DFT results

| Crystal | Symmetry | Case | Theory | E_vac − EF [eV] |
|---|---|---|---|---|
| (10-10)-oriented MgLaPt2Al2 surface | P-3m1 | d_slab = 11.4 Å | r²SCAN | 4.3 |
| (110)-oriented Ta2CN surface | Cmc21 | d_slab = 4.1 Å | HSE06 | 2.9 |
| (001)-oriented LaRhSi2 surface | Cmcm | d_slab = 4.2 Å | HSE12s+SOC | 3.9 |
| (100)-oriented TaNi5 surface | C2/m | d_slab = 15.2 Å | HSE12s | 4.4 |